Ga2InScO6 (R3, No. 146) by DFT (PBE) -> formation energy per atom -2.2 eV atom⁻¹
alpha-MgSO4, -1% biaxial strain in the (001) plane by LAK -> calculated Eg^dir 6.859 eV